Computed values

We ran optB86b-vdW on r²SCAN geometries on Mn replacing N (Mn<sub>N</sub>) in trigonal V<sub>2</sub>N [P-31m] (the lowest of the inequivalent sites, rich limits set by the pure elements or spontaneous vacancies, ignoring other compounds) (remark: not checked against measurements) and found that its solution energy (V-rich, Mn from bulk Mn) is 2.48 eV and its solution energy (N-rich, Mn from bulk Mn) is 5.77 eV.

We ran HSE06 on Fe replacing Ti (FeTi) in rhombohedral Pb<sub>2</sub>ZrTiO<sub>6</sub> [R3m] and found that its distance from the Fe atom to its nearest neighbour, O (charge +1) is 1.78 Å, its displacement of the Fe atom from the lattice site (charge +1) is 0.11 Å, its distance from the Fe atom to its nearest neighbour, O (charge -1) is 1.95 Å, its displacement of the Fe atom from the lattice site (charge -1) is 0.03 Å, its distance from the Fe atom to its nearest neighbour, O (charge -4) is 1.99 Å and its displacement of the Fe atom from the lattice site (charge -4) is 0.08 Å.

When a Sc–Sc defect pair (ScZr–ScZr) in baddeleyite (ZrO<sub>2</sub>) (charge 0, atom: Sc with 7 O at 2.08 to 2.25 Å, part of the defect) is calculated with PBEsol ΔSCF on r²SCAN geometries (remark: such values missed their lab check, which had only other elements), the core-level Sc 2p binding-energy shift (relative to Sc on Zr's site at charge -1) is 0.15 eV.

We ran r²SCAN ΔSCF on an In atom (neighbours O at 1.99, 2.06, 2.09, 2.22 and 2.52 Å; nearest metal Ga at 2.99 Å; 2.46 Å from the defect) at an O vacancy (charge +2; the missing O was bonded to 4 In; nearest metals In at 2.3 Å, In at 2.4 Å, In at 2.5 Å, In at 2.8 Å and In at 3.0 Å) in non-crystalline In-Ga oxide of metal composition In:Ga = 2:1 (remark: not checked against measurements; a learned potential made the glass; without the cell's charged background, about 0.2 eV higher per unit of positive charge) and found that its core-level In 3d binding-energy shift (relative to its element's mean in the defect-free film) is 0.53 eV.

When Re on Mo's site next to interstitial H in 2H-MoS2 [P63/mmc] (2H polytype, at the measured lattice, charge 0, atom: S with 1 H at 1.39 Å, 2 Mo at 2.45 Å and 1 Re at 2.87 Å, 1.4 Å from the defect) is calculated with PBEsol ΔSCF on r²SCAN geometries (remark: such values missed their lab check, which had only other elements), the core-level S 2p binding-energy shift (relative to the perfect crystal) is 0.31 eV.

When a lone Ta adatom on 3% biaxially compressed Ti(0001) is calculated with transition-state theory on RPBE with PBEsol's prefactor (remark: not checked against measurements; the clean slab's structure differs between functionals; only a scale, as the barrier is under 3 kT), the rate per path of hopping in the easiest direction (25 °C) is 1.2e+11 s⁻¹, the rate per path of hopping in the easiest direction (100 °C) is 1.8e+11 s⁻¹, the rate per path of hopping in the easiest direction (250 °C) is 2.9e+11 s⁻¹ and the rate per path of hopping in the easiest direction (400 °C) is 3.8e+11 s⁻¹.

We ran RPBE on r²SCAN geometries on Pd replacing Mo (PdMo) in orthorhombic MoN [Pnma] (remark: not checked against measurements; the perfect host can distort, which makes this less sure) and found that its solution energy (against bulk Pd and bulk Mo) is 2.73 eV.

We ran RPBE on a F–F defect pair (F<sub>i</sub>–F<sub>i</sub>) in Ge (at the measured lattice, charge 0, C2h symmetry) (remark: the cell may be too small) and found that its bond length F-Ge (the shortest at the defect, 64-site cell, one k-point) is 2.001 Å and its bond length F-Ge (the 2nd shortest at the defect, 64-site cell, one k-point) is 2.001 Å.

When Ti on Si's site next to interstitial O in 4H-SiC [P63mc] (4H polytype, charge +1, spin 1/2, on the quasi-cubic site of Si, about Cs symmetry, nucleus: Ti with 1 O at 1.93 Å and 5 C at 1.97 to 2.83 Å, part of the defect, 2.35 Å from the atom with the most spin) is calculated with DD-PBE0 on HSE06 geometries (remark: transition-metal guests' couplings missed their lab check; the orbital term is left out, and may be large), the axial ⁴⁷Ti hyperfine coupling b (A∥ = a + 2b) is 2.51 MHz.

We ran HSE06 (relaxed in HSE06) on interstitial F in amorphous In-Ga-Zn oxide (In:Ga:Zn = 2:3:1) (mean over sites) (remark: a learned potential made the glass; not checked against measurements; a lower hop is often missed; one hop doesn't show how mobile it is) and found that its lowest single-hop barrier (charge -1, F moves to another place) is 1.09 eV.

When a Be–Mn defect pair (Be<sub>i</sub>–Mn<sub>Ga</sub>) in GaN (charge +2, spin 2, about Cs symmetry, nucleus: Be with 3 N at 1.64 to 1.68 Å and 6 Ga at 2.24 to 2.61 Å, part of the defect, 3.84 Å from the atom with the most spin) is calculated with r²SCAN on HSE06 geometries, the isotropic ⁹Be hyperfine coupling a is -1.35 MHz, the axial ⁹Be hyperfine coupling b (A∥ = a + 2b) is -0.26 MHz, the quadrupole coupling eQVzz/h of ⁹Be is 1.78 MHz and the net spin on the atom (in its Voronoi cell) is 0.014 electrons.

We ran PBEsol + non-self-consistent spin-orbit coupling on rescaled r²SCAN geometries on a free-standing 1.68 nm thick (10-10) film of hexagonal Pd<sub>2</sub>Si [P-62m] (21 atomic layers, both faces Pd-terminated and cut 0.34 Å above the next Si layer) and found that its density of states at the Fermi level is 0.206 states/(eV atom).